Simulation summary

At the DD-RSH-CAM level, Re on the As site in monoclinic As2Se3 (P21/c) (4e site, 3-fold Se coordination, ⟨d⟩ = 2.43 Å) shows a distance between Re and its nearest neighbor As in the -1 charge state of 2.42 Å and a Δr(Re) from the lattice site, q = -1 of 0.74 Å.